Calculated properties

CeRhPb (space group P-62m), (10-10) surface, 13.1 Å film
functional: DFT (PBEsol)
mean distance to the nearest neighbour: 2.816 Å
distance between the film's outermost nuclei: 11.40 Å
shortest distance between two atoms: 2.724 Å